[r2SCAN+U] Ca2Fe2O5 (Pbam): shear modulus = 48.6 GPa, Young's modulus = 130 GPa, Poisson ratio = 0.33, density = 4.21 g/cm³, hydrostatic bulk modulus = 122 GPa, universal anisotropy index = 3.2; vs measured: Ca2Fe2O5 (Pnma): density 4.01 g/cm³
[r2SCAN+rVV10] As₃La₄Sb (Pmmm, #47): shear modulus = 41.3 GPa, Young's modulus = 103 GPa, Poisson ratio = 0.24, density = 6.08 g/cm³, hydrostatic bulk modulus = 67.1 GPa, universal anisotropy index = 0.91